Relaxed structures from a DFT study of Ga on Al's site at the Al core of the 30° Shockley partial in AlSb (F-43m)

They can include metastable forms and reference structures, such as a clean host or a free molecule. Learned potentials proposed many of the starting structures, and made any amorphous part.

The defect in the perfect supercell (Al287GaSb288, charge -1), relaxed in r2SCAN:
576
Lattice="22.7057 -21.4071 0 22.7057 21.4071 0 0 0 17.4789" pbc="T T T"
Sb 22.706 -18.732 0
Al 25.228 -17.84 0
Sb 17.66 -15.165 0
Sb 25.229 -15.164 0
Al 20.183 -14.273 0
Al 27.752 -14.272 0
Sb 12.614 -11.597 0
Sb 20.183 -11.597 0
Sb 27.752 -11.596 0
Al 15.137 -10.705 0
Al 22.706 -10.705 0
Al 30.275 -10.704 0
Sb 15.137 -8.029 0
Sb 22.706 -8.029 0
Sb 30.277 -8.029 -0.001
Al 10.091 -7.137 0
Al 17.66 -7.137 0
Al 25.229 -7.137 0
Al 32.802 -7.136 -0.001
Sb 10.091 -4.461 0
Sb 17.66 -4.461 0
Sb 25.229 -4.461 0
Sb 32.797 -4.461 0.001
Sb 40.366 -4.461 0.001
Al 5.045 -3.569 0
Al 12.614 -3.569 0
Al 20.183 -3.569 0
Al 27.752 -3.569 0
Al 35.321 -3.574 0
Sb 5.045 -0.893 0
Sb 12.614 -0.893 0
Sb 20.183 -0.893 0
Sb 27.751 -0.893 0
Sb 35.321 -0.896 -0.001
Sb 42.888 -0.893 0
Al -0.001 -0.001 0
Al 7.568 -0.001 0
Al 15.137 -0.002 0
Al 22.706 -0.002 0
Al 30.274 -0.002 0
Al 37.843 -0.002 0
Sb 7.568 2.675 0
Sb 15.137 2.674 0
Sb 22.705 2.675 0
Sb 30.274 2.674 0
Sb 37.843 2.674 0
Al 10.091 3.567 0
Al 17.66 3.567 0
Al 25.228 3.566 0
Al 32.797 3.566 0
Al 40.365 3.566 0
Sb 10.091 6.242 0
Sb 17.659 6.243 0
Sb 25.228 6.242 0
Sb 32.797 6.242 0
Al 12.614 7.134 0
Al 20.182 7.134 0
Al 27.751 7.134 0
Al 35.319 7.134 0
Sb 12.614 9.81 0
Sb 20.182 9.81 0
Sb 27.751 9.81 0
Al 22.705 10.702 0
Al 30.274 10.702 0
Sb 22.705 13.378 0
Sb 30.274 13.378 0
Al 25.228 14.27 0
Sb 25.228 16.946 0
Al 20.183 17.838 0
Al 21.444 -17.841 2.185
Sb 21.444 -15.165 2.185
Sb 29.013 -15.165 2.185
Al 16.398 -14.273 2.185
Al 23.967 -14.273 2.185
Sb 16.398 -11.597 2.185
Sb 23.967 -11.597 2.185
Sb 31.536 -11.597 2.185
Al 11.353 -10.705 2.185
Al 18.921 -10.705 2.185
Al 26.49 -10.705 2.185
Sb 11.353 -8.029 2.185
Sb 18.922 -8.029 2.185
Sb 26.491 -8.029 2.185
Sb 34.058 -8.029 2.186
Al 13.876 -7.137 2.185
Al 21.444 -7.137 2.185
Al 29.014 -7.137 2.184
Al 36.58 -7.136 2.181
Sb 6.307 -4.461 2.185
Sb 13.876 -4.461 2.185
Sb 21.444 -4.461 2.185
Sb 29.013 -4.461 2.185
Sb 36.581 -4.461 2.186
Al 8.83 -3.569 2.185
Al 16.398 -3.569 2.185
Al 23.967 -3.569 2.185
Al 31.535 -3.569 2.185
Al 39.104 -3.569 2.185
Sb 1.261 -0.894 2.185
Sb 8.83 -0.893 2.185
Sb 16.398 -0.893 2.185
Sb 23.967 -0.893 2.185
Sb 31.535 -0.893 2.185
Sb 39.104 -0.893 2.185
Al 3.784 -0.002 2.185
Al 11.352 -0.002 2.185
Al 18.921 -0.001 2.185
Al 26.49 -0.001 2.185
Al 34.059 -0.003 2.184
Al 41.627 -0.002 2.185
Sb 3.784 2.674 2.185
Sb 11.353 2.675 2.185
Sb 18.921 2.675 2.185
Sb 26.49 2.675 2.185
Sb 34.059 2.674 2.184
Sb 41.627 2.674 2.185
Al 6.307 3.566 2.185
Al 13.875 3.567 2.185
Al 21.444 3.567 2.185
Al 29.012 3.566 2.185
Al 36.581 3.566 2.185
Sb 13.875 6.243 2.185
Sb 21.444 6.243 2.185
Sb 29.012 6.242 2.185
Sb 36.581 6.242 2.185
Al 8.83 7.134 2.185
Al 16.397 7.136 2.184
Al 23.966 7.134 2.185
Al 31.535 7.134 2.185
Sb 16.397 9.813 2.183
Sb 23.966 9.81 2.185
Sb 31.535 9.81 2.185
Al 11.353 10.703 2.185
Al 18.92 10.703 2.184
Al 26.489 10.702 2.185
Sb 18.918 13.379 2.183
Sb 26.489 13.378 2.185
Al 21.442 14.27 2.184
Al 29.012 14.27 2.185
Sb 21.444 16.946 2.185
Al 23.967 17.837 2.185
Sb 22.706 -18.733 4.37
Al 25.228 -17.841 4.37
Sb 17.66 -15.165 4.37
Sb 25.228 -15.165 4.37
Al 20.183 -14.273 4.37
Al 27.751 -14.273 4.37
Sb 12.614 -11.597 4.37
Sb 20.183 -11.597 4.37
Sb 27.751 -11.597 4.37
Al 15.137 -10.705 4.37
Al 22.706 -10.705 4.37
Al 30.274 -10.705 4.37
Sb 15.137 -8.029 4.37
Sb 22.706 -8.029 4.37
Sb 30.274 -8.029 4.37
Al 10.091 -7.137 4.37
Al 17.66 -7.137 4.37
Al 25.229 -7.137 4.37
Al 32.797 -7.137 4.37
Sb 10.091 -4.461 4.37
Sb 17.66 -4.461 4.37
Sb 25.229 -4.461 4.37
Sb 32.797 -4.461 4.37
Sb 40.365 -4.461 4.37
Al 5.045 -3.569 4.37
Al 12.614 -3.569 4.37
Al 20.183 -3.569 4.37
Al 27.751 -3.57 4.37
Al 35.32 -3.569 4.37
Sb 5.045 -0.893 4.37
Sb 12.614 -0.893 4.37
Sb 20.182 -0.893 4.37
Sb 27.751 -0.893 4.37
Sb 35.32 -0.893 4.37
Sb 42.888 -0.893 4.37
Al -0.001 -0.001 4.37
Al 7.568 -0.001 4.37
Al 15.137 -0.001 4.37
Al 22.706 -0.002 4.37
Al 30.274 -0.002 4.37
Al 37.843 -0.002 4.37
Sb 7.568 2.674 4.37
Sb 15.137 2.675 4.37
Sb 22.705 2.675 4.37
Sb 30.274 2.674 4.37
Sb 37.843 2.674 4.37
Al 10.091 3.566 4.37
Al 17.66 3.567 4.37
Al 25.228 3.566 4.37
Al 32.797 3.566 4.369
Al 40.365 3.566 4.37
Sb 10.091 6.242 4.37
Sb 17.659 6.244 4.369
Sb 25.228 6.242 4.37
Sb 32.797 6.242 4.37
Al 12.614 7.134 4.37
Al 20.182 7.135 4.37
Al 27.751 7.134 4.37
Al 35.32 7.134 4.37
Sb 12.614 9.81 4.37
Sb 20.182 9.811 4.37
Sb 27.751 9.81 4.37
Al 15.137 10.703 4.369
Al 22.705 10.702 4.37
Al 30.274 10.702 4.37
Sb 15.136 13.378 4.368
Sb 22.704 13.378 4.369
Sb 30.274 13.378 4.37
Al 17.659 14.27 4.369
Al 25.227 14.27 4.37
Sb 25.228 16.946 4.37
Al 20.182 17.838 4.37
Al 21.444 -17.841 6.555
Sb 21.444 -15.165 6.555
Sb 29.013 -15.165 6.554
Al 16.399 -14.273 6.555
Al 23.967 -14.273 6.555
Sb 16.399 -11.597 6.555
Sb 23.967 -11.597 6.555
Sb 31.536 -11.597 6.555
Al 11.353 -10.705 6.555
Al 18.921 -10.705 6.555
Al 26.49 -10.705 6.555
Sb 11.353 -8.029 6.555
Sb 18.922 -8.029 6.555
Sb 26.49 -8.029 6.555
Sb 34.058 -8.029 6.555
Al 13.876 -7.137 6.555
Al 21.445 -7.137 6.555
Al 29.012 -7.137 6.555
Al 36.581 -7.137 6.555
Sb 6.307 -4.461 6.555
Sb 13.875 -4.461 6.555
Sb 21.444 -4.461 6.555
Sb 29.013 -4.461 6.555
Sb 36.581 -4.461 6.555
Al 8.83 -3.57 6.555
Al 16.398 -3.569 6.555
Al 23.967 -3.569 6.555
Al 31.535 -3.569 6.555
Al 39.104 -3.569 6.555
Sb 1.261 -0.893 6.555
Sb 8.83 -0.894 6.554
Sb 16.398 -0.893 6.555
Sb 23.967 -0.893 6.555
Sb 31.535 -0.893 6.555
Sb 39.104 -0.893 6.555
Al 3.784 -0.002 6.555
Al 11.352 -0.002 6.555
Al 18.921 -0.001 6.555
Al 26.49 -0.001 6.555
Al 34.058 -0.001 6.555
Al 41.627 -0.002 6.555
Sb 3.784 2.674 6.555
Sb 11.352 2.674 6.555
Sb 18.921 2.675 6.555
Sb 26.49 2.675 6.555
Sb 34.059 2.674 6.555
Sb 41.627 2.674 6.555
Al 6.307 3.566 6.554
Al 13.875 3.567 6.554
Al 21.444 3.567 6.554
Al 29.013 3.567 6.555
Al 36.581 3.566 6.555
Sb 13.875 6.243 6.554
Sb 21.443 6.243 6.555
Sb 29.013 6.242 6.555
Sb 36.581 6.242 6.555
Al 8.83 7.134 6.555
Al 16.398 7.135 6.554
Al 23.966 7.135 6.555
Al 31.536 7.134 6.555
Sb 16.398 9.811 6.555
Sb 23.966 9.811 6.555
Sb 31.536 9.81 6.555
Al 11.352 10.702 6.555
Al 18.92 10.703 6.555
Al 26.489 10.702 6.555
Sb 18.92 13.378 6.555
Sb 26.489 13.378 6.554
Al 21.443 14.27 6.555
Al 29.012 14.27 6.555
Sb 21.444 16.946 6.555
Al 23.967 17.838 6.555
Sb 22.706 -18.733 8.74
Al 25.228 -17.841 8.74
Sb 17.66 -15.165 8.74
Sb 25.228 -15.165 8.74
Al 20.183 -14.273 8.74
Al 27.751 -14.273 8.739
Sb 12.614 -11.597 8.74
Sb 20.183 -11.597 8.74
Sb 27.751 -11.597 8.74
Al 15.137 -10.705 8.74
Al 22.706 -10.705 8.74
Al 30.274 -10.705 8.74
Sb 15.137 -8.029 8.74
Sb 22.706 -8.029 8.74
Sb 30.274 -8.029 8.74
Al 10.091 -7.137 8.739
Al 17.66 -7.137 8.74
Al 25.229 -7.137 8.74
Al 32.797 -7.137 8.74
Sb 10.091 -4.461 8.74
Sb 17.66 -4.461 8.739
Sb 25.229 -4.461 8.74
Sb 32.797 -4.461 8.74
Sb 40.365 -4.461 8.74
Al 5.045 -3.569 8.739
Al 12.614 -3.569 8.74
Al 20.183 -3.569 8.74
Al 27.752 -3.57 8.74
Al 35.32 -3.57 8.74
Sb 5.045 -0.894 8.74
Sb 12.614 -0.893 8.74
Sb 20.183 -0.893 8.739
Sb 27.751 -0.893 8.739
Sb 35.32 -0.894 8.74
Sb 42.888 -0.893 8.74
Al -0.001 -0.001 8.74
Al 7.568 -0.002 8.739
Al 15.137 -0.001 8.739
Al 22.706 -0.001 8.74
Al 30.274 -0.002 8.74
Al 37.843 -0.002 8.74
Sb 7.568 2.674 8.739
Sb 15.137 2.675 8.739
Sb 22.705 2.675 8.739
Sb 30.274 2.674 8.74
Sb 37.843 2.674 8.74
Al 10.091 3.566 8.74
Al 17.659 3.567 8.74
Al 25.228 3.566 8.739
Al 32.797 3.566 8.74
Al 40.365 3.566 8.74
Sb 10.091 6.242 8.74
Sb 17.659 6.244 8.74
Sb 25.228 6.242 8.739
Sb 32.797 6.242 8.74
Al 12.614 7.134 8.74
Al 20.182 7.135 8.74
Al 27.751 7.134 8.74
Al 35.32 7.134 8.74
Sb 12.614 9.81 8.74
Sb 20.182 9.811 8.74
Sb 27.751 9.81 8.74
Al 15.137 10.703 8.74
Al 22.705 10.702 8.74
Al 30.274 10.702 8.739
Sb 15.136 13.379 8.742
Sb 22.704 13.378 8.74
Sb 30.274 13.378 8.739
Al 17.659 14.27 8.74
Al 25.227 14.27 8.74
Sb 25.228 16.946 8.74
Al 20.182 17.838 8.74
Al 21.444 -17.841 10.924
Sb 21.444 -15.165 10.924
Sb 29.013 -15.165 10.924
Al 16.399 -14.273 10.925
Al 23.967 -14.273 10.925
Sb 16.398 -11.597 10.924
Sb 23.967 -11.597 10.925
Sb 31.536 -11.597 10.925
Al 11.353 -10.705 10.924
Al 18.921 -10.705 10.924
Al 26.49 -10.705 10.925
Sb 11.353 -8.029 10.924
Sb 18.922 -8.029 10.924
Sb 26.491 -8.029 10.925
Sb 34.058 -8.029 10.924
Al 13.876 -7.137 10.924
Al 21.444 -7.137 10.925
Al 29.014 -7.137 10.926
Al 36.58 -7.136 10.929
Sb 6.307 -4.461 10.924
Sb 13.876 -4.461 10.924
Sb 21.444 -4.461 10.924
Sb 29.013 -4.461 10.925
Sb 36.581 -4.461 10.925
Al 8.83 -3.569 10.924
Al 16.398 -3.569 10.924
Al 23.967 -3.569 10.924
Al 31.535 -3.569 10.924
Al 39.104 -3.569 10.925
Sb 1.261 -0.894 10.924
Sb 8.83 -0.893 10.924
Sb 16.398 -0.893 10.924
Sb 23.967 -0.893 10.924
Sb 31.536 -0.893 10.925
Sb 39.104 -0.893 10.925
Al 3.784 -0.002 10.924
Al 11.352 -0.001 10.924
Al 18.921 -0.001 10.924
Al 26.49 -0.001 10.924
Al 34.059 -0.003 10.926
Al 41.627 -0.002 10.925
Sb 3.784 2.674 10.925
Sb 11.353 2.675 10.925
Sb 18.921 2.675 10.924
Sb 26.49 2.675 10.924
Sb 34.059 2.674 10.925
Sb 41.627 2.674 10.925
Al 6.307 3.566 10.924
Al 13.875 3.567 10.924
Al 21.444 3.567 10.924
Al 29.012 3.566 10.924
Al 36.581 3.566 10.925
Sb 13.876 6.243 10.924
Sb 21.444 6.243 10.924
Sb 29.012 6.242 10.924
Sb 36.581 6.242 10.925
Al 8.83 7.134 10.924
Al 16.397 7.137 10.925
Al 23.966 7.134 10.924
Al 31.535 7.134 10.924
Sb 16.397 9.814 10.927
Sb 23.966 9.81 10.924
Sb 31.535 9.81 10.924
Al 11.353 10.703 10.924
Al 18.92 10.703 10.925
Al 26.489 10.702 10.924
Sb 18.918 13.379 10.926
Sb 26.489 13.378 10.924
Al 21.442 14.27 10.925
Al 29.012 14.27 10.924
Sb 21.444 16.946 10.924
Al 23.967 17.837 10.924
Sb 22.706 -18.732 13.109
Al 25.228 -17.84 13.109
Sb 17.66 -15.165 13.109
Sb 25.229 -15.164 13.109
Al 20.183 -14.273 13.109
Al 27.752 -14.272 13.109
Sb 12.614 -11.597 13.109
Sb 20.183 -11.597 13.109
Sb 27.752 -11.596 13.109
Al 15.137 -10.705 13.109
Al 22.706 -10.705 13.109
Al 30.275 -10.704 13.11
Sb 15.137 -8.029 13.109
Sb 22.706 -8.029 13.109
Sb 30.278 -8.029 13.111
Al 10.091 -7.137 13.109
Al 17.66 -7.137 13.109
Al 25.229 -7.137 13.109
Al 32.802 -7.136 13.111
Sb 10.091 -4.461 13.109
Sb 17.66 -4.461 13.109
Sb 25.229 -4.461 13.109
Sb 32.797 -4.461 13.109
Sb 40.366 -4.461 13.109
Al 5.045 -3.569 13.109
Al 12.614 -3.569 13.109
Al 20.183 -3.569 13.109
Al 27.752 -3.569 13.109
Al 35.321 -3.574 13.111
Sb 5.045 -0.893 13.109
Sb 12.614 -0.893 13.109
Sb 20.182 -0.893 13.109
Sb 27.751 -0.893 13.109
Sb 35.321 -0.896 13.111
Sb 42.889 -0.893 13.109
Al 0 -0.001 13.109
Al 7.568 -0.001 13.109
Al 15.137 -0.002 13.109
Al 22.706 -0.002 13.109
Al 30.274 -0.002 13.109
Al 37.843 -0.002 13.11
Sb 7.568 2.675 13.109
Sb 15.137 2.674 13.109
Sb 22.705 2.675 13.109
Sb 30.274 2.674 13.109
Sb 37.843 2.674 13.11
Al 10.091 3.567 13.109
Al 17.66 3.567 13.109
Al 25.228 3.566 13.109
Al 32.797 3.566 13.109
Al 40.365 3.566 13.11
Sb 10.091 6.243 13.109
Sb 17.66 6.243 13.109
Sb 25.228 6.242 13.109
Sb 32.797 6.242 13.109
Al 12.614 7.134 13.109
Al 20.182 7.134 13.109
Al 27.751 7.134 13.109
Al 35.319 7.134 13.109
Sb 12.614 9.81 13.109
Sb 20.182 9.81 13.109
Sb 27.751 9.81 13.109
Al 15.135 10.706 13.113
Al 22.705 10.702 13.109
Al 30.274 10.702 13.109
Sb 15.132 13.382 13.118
Sb 22.705 13.378 13.109
Sb 30.274 13.378 13.109
Al 17.657 14.271 13.113
Al 25.228 14.27 13.109
Sb 25.228 16.946 13.109
Al 20.183 17.838 13.109
Al 21.444 -17.841 15.294
Sb 21.444 -15.165 15.294
Sb 29.014 -15.164 15.294
Al 16.399 -14.273 15.294
Al 23.967 -14.273 15.294
Sb 16.398 -11.597 15.294
Sb 23.967 -11.597 15.294
Sb 31.538 -11.594 15.294
Al 11.353 -10.705 15.294
Al 18.921 -10.705 15.294
Al 26.49 -10.705 15.294
Sb 11.352 -8.029 15.294
Sb 18.922 -8.029 15.294
Sb 26.491 -8.029 15.294
Sb 34.069 -8.025 15.295
Al 13.875 -7.137 15.294
Al 21.444 -7.137 15.294
Al 29.014 -7.137 15.294
Ga 36.581 -7.136 15.295
Sb 6.307 -4.461 15.294
Sb 13.875 -4.461 15.294
Sb 21.444 -4.461 15.294
Sb 29.013 -4.461 15.294
Sb 36.581 -4.469 15.295
Al 8.83 -3.57 15.294
Al 16.398 -3.569 15.294
Al 23.967 -3.569 15.294
Al 31.536 -3.569 15.294
Al 39.103 -3.573 15.294
Sb 1.262 -0.893 15.294
Sb 8.83 -0.894 15.294
Sb 16.398 -0.893 15.294
Sb 23.967 -0.893 15.294
Sb 31.536 -0.893 15.294
Sb 39.102 -0.896 15.294
Al 3.784 -0.001 15.294
Al 11.352 -0.002 15.294
Al 18.921 -0.001 15.294
Al 26.489 -0.001 15.294
Al 34.059 -0.002 15.294
Al 41.626 -0.003 15.294
Sb 3.785 2.675 15.294
Sb 11.353 2.674 15.294
Sb 18.921 2.675 15.294
Sb 26.49 2.675 15.294
Sb 34.059 2.674 15.294
Sb 41.627 2.673 15.294
Al 6.308 3.567 15.294
Al 13.875 3.566 15.294
Al 21.444 3.567 15.294
Al 29.012 3.566 15.294
Al 36.581 3.566 15.294
Sb 13.875 6.242 15.294
Sb 21.444 6.242 15.294
Sb 29.012 6.242 15.294
Sb 36.581 6.242 15.294
Al 8.831 7.136 15.294
Al 16.398 7.134 15.294
Al 23.966 7.134 15.294
Al 31.536 7.134 15.294
Sb 16.398 9.81 15.294
Sb 23.967 9.81 15.294
Sb 31.535 9.81 15.294
Al 11.357 10.706 15.294
Al 18.921 10.703 15.294
Al 26.49 10.702 15.294
Sb 18.922 13.378 15.294
Sb 26.489 13.378 15.294
Al 21.444 14.27 15.294
Al 29.013 14.27 15.294
Sb 21.444 16.946 15.294
Al 23.967 17.838 15.294
Al 15.135 10.705 17.476
Sb 15.132 13.381 17.471
Al 17.656 14.271 17.476
